First-principles data

At the PBEsol on HSE06 bands+SOC level, magnesium boron nitride in #123 (under biaxial strain of +1% in the (001) plane) shows an electron mobility averaged over all directions at 300 K of 168.1 cm²/Vs, an average in-plane electron mobility at 300 K (strain plane) of 202.1 cm²/Vs and a 300 K electron mobility, perpendicular to the plane of strain of 100.1 cm²/Vs.
According to PBEsol+U, Cu3Y2AlO6 in C2/m has a calculated band gap Eg of 2.4 eV.
According to BLYP, LiBSe2 in #122 has a calculated lowest direct bandgap of 2.477 eV.
At the MACE-MPA-0+D3(BJ) (machine-learned potential) level, GaAl2P3 in #119 shows an average volume per atom of 20 Å^3/atom.
At the HSE06+D3(BJ) level, TaBTe in #166 shows a density of states within about 0.2 eV of the Fermi energy of 0.162 states/eV per atom, a modulus of rigidity (Hill average) of 100.7 GPa, a Young's modulus E in the Hill approximation of 233.2 GPa, a C11 of 329.7 GPa, a C12 of 60.70 GPa and a C13 of 32.98 GPa.
According to PET-OMat-S (machine-learned potential), PtAl4Sn in #123 has a formation energy from the elements of -0.4 eV atom⁻¹.
At the HSE06 level, SmYO2Br2 in #74 (remark: doubtful: it relaxed to a cell whose proportions differ from the given one's by over 8%) shows a magnetization M of 0.8 Bohr magnetons per atom.
According to r2SCAN, Ag3Rh in #194 (remark: doubtful: the average over energy may be far from the value at the Fermi level itself, and can even change the other way) has a density of states within about 0.2 eV of the Fermi energy of 0.770 states/eV per atom.